First-principles data

| formula | system | method | distance from Be to Ge (the 4 nearest Ge) [Å] | stretching force constant between Be and Ge (the 4 nearest Ge) [eV/Å²] |
|---|---|---|---|---|
| Ge-I | substitutional Be impurity, in the q = -2 charge state | r²SCAN | 2.25 | 5.3 |